Computed values

We ran r2SCAN meta-GGA on Rb₂NaRuBr₆ [P-3m1] and found that its theoretical bandgap is 0.7 eV.